Calculated properties

monoclinic Ca4Pt in P2/m by DFT-PBEsol => ΔHf -0.40 eV per atom
tetragonal ZrWGeSi3 in P4mm by DFT-PBEsol => ΔHf -0.38 eV per atom
tetragonal AgHg2TlTe4 in I-42m by PET-OMat-S+D3(BJ) (machine-learned potential) => ΔHf -0.06 eV per atom
monoclinic NaAlSe2 in C2/c by DFT (LDA) (remark: doubtful: it relaxed to a cell whose proportions differ from the given one's by over 8%) => ΔHf -1.02 eV per atom
monoclinic In2PbI4 in C2/m by BEEF-vdW (remark: doubtful: it includes the strain energy of another functional's geometry) => ΔHf -0.73 eV per atom
tetragonal MgAu2SnTe4 in I-4 by DFT-PBEsol => ΔHf -0.21 eV per atom
cubic YSc3S4 in Pm-3m by DFT-PBEsol => ΔHf -2.00 eV per atom
monoclinic AgSn2P3 in Cc by DFT-r2SCAN (remark: doubtful: it includes the strain energy of another functional's geometry) => ΔHf -0.01 eV per atom
tetragonal Mg2PdSi2 in P4/mbm by DFT-HSE06 => ΔHf -0.41 eV per atom
trigonal HfRePtSe6 in P3m1 by r2SCAN+rVV10 => ΔHf -0.66 eV per atom
orthorhombic MoTaNbAl9 in Fmm2 by MACE-MPA-0 (machine-learned potential) => ΔHf -0.36 eV per atom
hexagonal TiIrGe in P63/mmc by PET-OMAD-S (machine-learned potential) => ΔHf -0.70 eV per atom